Computed values

formula & system & method & remark & change on doping in the vacuum-level step (polarization's positive face minus polarization's negative face) [eV] \\
\hline
freestanding (111)-oriented Hf$_{0.5}$Zr$_{0.5}$O$_2$ thin film 6 cation layers thick, cut from the ferroelectric orthorhombic Pca2_1 phase & polarization parallel to c, Hf and Zr on alternate planes, 1×2 cell, 2 × (OH⁻ added at the polarization's positive face, H⁺ added at its negative face), 2 La substituting Hf and 1 O vacancy per 91 Å² cell, dopants in the outermost cation layer at the polarization's negative face & r2SCAN on r2SCAN+rVV10 geometries & not checked against measurements; includes a lasting rearrangement of the host; sensitive to the arrangement of H & 0.55 \\